DFT results

## VMnF4 in Cmmm
r2SCAN+U results
√⟨u²⟩ per Cartesian component for Mn at 298 K: 0.090 Å
√⟨u²⟩ per Cartesian component for V at 298 K: 0.081 Å
√⟨u²⟩ per Cartesian component for F at 298 K: 0.114 Å

## Ca2Sn3O8 in P63mc
r2SCAN meta-GGA results
√⟨u²⟩ per Cartesian component for Ca at 298 K: 0.087 Å
√⟨u²⟩ per Cartesian component for Sn at 298 K: 0.072 Å
√⟨u²⟩ per Cartesian component for O at 298 K: 0.088 Å